First-principles data

Calculations on K2ReF6 (space group Fm-3m) with DFT-PBE yield a formation enthalpy of -2.47 eV atom⁻¹. With DFT-PBE, we obtain for tetragonal LiSr₂IrO₆ (space group I4/m) a formation enthalpy of -1.84 eV atom⁻¹. Calculations on trigonal K₂MnCr₂Te₅ (space group P3m1) with r2SCAN+rVV10 yield a formation enthalpy of -0.74 eV atom⁻¹. With DFT-r2SCAN, we obtain for trigonal Ag₂MgTe₂ (space group P-3m1) a formation enthalpy of -0.44 eV atom⁻¹. Calculations on InPS4 (space group I-4) with DFT-PBE yield a formation enthalpy of -0.38 eV atom⁻¹. With DFT-r2SCAN, we obtain for hexagonal ZnCr₂Se₄ (space group P6₃mc) a formation enthalpy of -0.83 eV atom⁻¹. With DFT-r2SCAN, we obtain for monoclinic BaP₆Te (space group P2₁/m) a formation enthalpy of -0.38 eV atom⁻¹. With DFT-PBE, we obtain for monoclinic Mn₂FeCoSb₄ (space group P2/m) a formation enthalpy of -0.04 eV atom⁻¹.